Calculations on NbSn2SiS6 [C2] with r²SCAN+rVV10 yield a heat of formation of -0.78 eV/atom. Calculations on CuZr2Si [P4/mbm] with DFT-r2SCAN yield a mean atomic volume of 17.6 Å^3/atom. With r²SCAN+U, we obtain for Co2GaF7 [P-1] a mean atomic volume of 11.6 Å^3/atom. Calculations on spinel Cr2CdS4 with DFT-r2SCAN yield a heat of formation of -1.01 eV/atom. Calculations on HfMnCu2S4 [Pc] with r²SCAN+rVV10 yield a heat of formation of -1.03 eV/atom. Calculations on GaTi4B6 [Cmmm] with DFT-r2SCAN yield a calculated density of 5.07 g/cm³, a decomposition energy (negative if stable) of 55 meV/atom, an atomization energy per atom of 6.29 eV/atom and a Fermi-level density of states of 0.26 per eV per atom. With DFT-r2SCAN, we obtain for Al7C [P3] a mean atomic volume of 15.1 Å^3/atom. With DFT-r2SCAN, we obtain for Zn3O [Pm] (no spin) a calculated energy gap of 0.00 eV.